First-principles data

O on N's site beside a vacancy of N in free-standing monolayer h-BN
functional: HSE
remark: a charge is only barely stable
favoured charge state q for E_F in the middle of the gap: 0.00 e
most positive stable charge state: 2 e
most negative thermodynamically stable charge: -1 e

Hf_ad on free-standing ML 2H-MoS2
functional: dielectric-dependent range-separated hybrid r2SCAN
remark: a further charge may be stable
favoured charge state q for E_F in the middle of the gap: 1 e
most positive stable charge state: 2 e
most negative thermodynamically stable charge: -1 e